{"formula": "F-substituted anatase TiO2(001), with 5.5 O/nm² of the initially bare surface replaced by 2 F per O", "case": "reaction O(surface) + 2 HF(g) → 2 F(surface) + H2O(g), 1.28 nm² cell", "xc": "HSE06//r²SCAN+rVV10", "remark": "not checked against measurements; the starting surface has a lower form", "coverage-averaged reaction energy, 0 → this coverage [eV]": -1.85, "coverage-averaged reaction energy, 3.1 nm⁻² → this coverage [eV]": -1.13}